Rh4PtGa [Cmmm, #65] by DFT-r2SCAN => resistivity–mean free path product along the worst axis 11.7 ×10⁻¹⁶ Ω m²
SrCaZn2As3 [C2/m] by DFT-r2SCAN => ⟨q_Bader⟩(Sr) 1.43 e, ⟨q_Bader⟩(Ca) 1.43 e, ⟨q_Bader⟩(Zn) 0.49 e, ⟨q_Bader⟩(As) -1.28 e
TlY(BO3)2 [R-3] by DFT-HSE06 => calculated energy band gap 3.94 eV
CsLiAs [C2/m, #12] by r²SCAN+rVV10 => energy spacing of the two uppermost valence bands 0.37 eV
La3FeSiS7 [P63] by DFT-r2SCAN => electron occupation of the 3p subshell per sulfur atom 4.7, centre of gravity of the occupied S 3p states with respect to the top of the valence band -4.07 eV
Sr3FeO4F [I4/mcm, #140] by r²SCAN+U => electron eff. mass (ab plane) 32 m_e, electron effective mass along the c axis 18 m_e
LaRhAsF [P4/nmm, #129] by DFT-r2SCAN => volume 17.8 Å3/atom
LuPdAs [P-62m, #189] by DFT-r2SCAN => K0 119 GPa